formula, case, method, remark, ¹⁷O quadrupolar coupling constant C_Q [MHz]
amorphous InGaZnO4 of low density (5.53 g/cm³), "O atom (bonded to 1 In and 2 Ga; 3.06 Å from the defect) at an O vacancy holding one H (charge +1; as H on metal; the missing O was bonded to 2 In and 1 Zn; nearest metals In at 1.9 Å, In at 2.0 Å, In at 3.2 Å, Zn at 3.4 Å and In at 3.4 Å)", LAK on r2SCAN geometries, such values missed their lab check; a learned potential made the glass; includes a lasting rearrangement of the glass, 5.64